Computed values

At the r2SCAN+D3(BJ) level, Rh₂Cl₂IBr₃ (space group No. 1) shows an energy of formation of -0.79 eV/atom.
According to DFT (LDA), YScO₂H₂ (space group No. 115) has an energy of formation of -2.53 eV/atom.
According to DFT-PBEsol, Ag₄SeS₃ (space group No. 6) has an energy of formation of -0.01 eV/atom.
According to DFT (LDA), RuIrGeSi (space group No. 99) has an energy of formation of -0.34 eV/atom.
At the PET-OMAD-S (machine-learned potential) level, RbLiCdSeS (space group C2221) shows an energy of formation of -1.05 eV/atom.
At the DFT-r2SCAN level, Cs2ThBr5I (space group I4mm) shows an energy of formation of -2.15 eV/atom.
At the DFT-PBEsol level, TiCo2P2 (space group P-3m1) shows an energy of formation of -0.93 eV/atom.
At the DFT-PBEsol level, LiZrAsO₅ (space group No. 15) shows an energy of formation of -2.31 eV/atom.
According to vdW-DF3-opt1, Si4Ge3Sn (space group R3m) has an energy of formation of 0.08 eV/atom.
According to DFT-HSE06, Li3ScAs2 (space group P-3m1) (remark: doubtful: it includes the strain energy of another functional's geometry) has an energy of formation of -1.06 eV/atom.
According to MACE-MPA-0+D3(BJ) (machine-learned potential), Cu₈Se₃O (space group No. 216) has an energy of formation of 0.17 eV/atom.
According to r2SCAN+rVV10, Cd₃HgTe₄ (space group No. 25) has an energy of formation of -0.42 eV/atom.